Computed values

Crystal, Space group, Functional, Calculated electronic band gap [eV]
Ba2SbSnAs, P21/m, PBEsol, 0.0